Calculated properties

Within r2SCAN+rVV10, the reaction Si-N + HF → Si-F + H-N of one molecule with one Si-N bond in Si44N62H26 model of a-SiN:H with 20% hydrogen content (at one 1.86 Å bond picked for a low product, with the attacked Si bonded to 4 N, and the leaving N to 3 Si at angles of 120° and 128° to the bond, in the product) (remark: the glass is a bond-switching model) is found to have a d(Si–N) between the attacked and leaving atoms of 3.06 Å, a distance from the molecule-derived F to the attacked Si site of 1.61 Å, an interatomic distance between the reacting molecule's F and the migrating H of 1.99 Å and a N(leaving)–H(transferred) distance of 1.02 Å.

The reaction Si-N + H2O → Si-OH + H-N of one molecule with one Si-N bond in amorphous Si28B24N54C8H10 cell representing SiBCN with 8 at.% H (one site chosen for a low-lying transition state, bond length 1.84 Å, 4 N on the attacked Si, 3 Si on the leaving N at 108° and 129° to the bond, molecule alongside prior to reaction) was studied in r2SCAN+rVV10 (remark: the glass is a bond-switching model), where its d(Si–N) between the attacked and leaving atoms equals 1.87 Å, its distance from the molecule-derived O to the attacked Si site equals 2.20 Å, its interatomic distance between the reacting molecule's O and the migrating H equals 0.97 Å and its N(leaving)–H(transferred) distance equals 2.96 Å.

Within r2SCAN+rVV10, the reaction Si-N + HF → Si-F + H-N of one molecule with one Si-N bond in hydrogenated amorphous silicon carbonitride (SiCN:H) with 39% H (modelled as Si36N22C28H54) (at one 1.72 Å bond picked as typical, with the attacked Si bonded to 3 N and 1 C, and the leaving N to 1 H and 2 Si at angles of 118° and 128° to the bond, at the transition state) (remark: the glass is a bond-switching model; other bonds change too; the highest of 3 saddles; a higher saddle may lie on the way) is found to have a d(Si–N) between the attacked and leaving atoms of 1.90 Å, a distance from the molecule-derived F to the attacked Si site of 2.13 Å, an interatomic distance between the reacting molecule's F and the migrating H of 2.29 Å and a N(leaving)–H(transferred) distance of 1.06 Å.

The reaction Si-N + H2O → Si-OH + H-N of one molecule with one Si-N bond in silicon-rich amorphous SiN:H network in which H makes up 13% of the atoms (Si52N56H16 cell) (at one 1.75 Å bond picked as typical, with the attacked Si bonded to 1 H and 3 N, and the leaving N to 3 Si at angles of 108° and 125° to the bond, in the product) was studied in r2SCAN+rVV10 (remark: the glass is a bond-switching model; the attacked bond doesn't fully break), where its d(Si–N) between the attacked and leaving atoms equals 1.93 Å, its distance from the molecule-derived O to the attacked Si site equals 1.75 Å, its interatomic distance between the reacting molecule's O and the migrating H equals 2.15 Å and its N(leaving)–H(transferred) distance equals 1.03 Å.

The reaction Si-N + HCl → Si-Cl + H-N of one molecule with one Si-N bond in amorphous Si40O40N18C10H14 cell representing SiOCN with 11 at.% H (at one 1.74 Å bond picked as typical, with the attacked Si bonded to 3 O and 1 N, and the leaving N to 1 H and 2 Si at angles of 107° and 139° to the bond, in the product) was studied in r2SCAN+rVV10 (remark: the glass is a bond-switching model; the attacked bond doesn't fully break), where its d(Si–N) between the attacked and leaving atoms equals 2.02 Å, its distance from the molecule-derived Cl to the attacked Si site equals 2.24 Å, its interatomic distance between the reacting molecule's Cl and the migrating H equals 2.51 Å and its N(leaving)–H(transferred) distance equals 1.04 Å.

Within r2SCAN+rVV10, the reaction Si-N + HF → Si-F + H-N of one molecule with one Si-N bond in amorphous Si2N2O (at one 1.75 Å bond picked for a low transition state, with the attacked Si bonded to 4 N, and the leaving N to 3 Si at angles of 115° and 154° to the bond, with the molecule beside it, before it reacts) (remark: a learned potential made the glass) is found to have a d(Si–N) between the attacked and leaving atoms of 1.79 Å, a distance from the molecule-derived F to the attacked Si site of 2.99 Å, an interatomic distance between the reacting molecule's F and the migrating H of 0.98 Å and a N(leaving)–H(transferred) distance of 1.63 Å.